DFT results

We ran PBEsol on MoZr4Ge3 (I4/mcm) and found that its bulk modulus is 152 GPa.
We ran SevenNet-0 (machine-learned potential) on Ca2Pt3Cu (R-3m) and found that its bulk modulus is 121 GPa.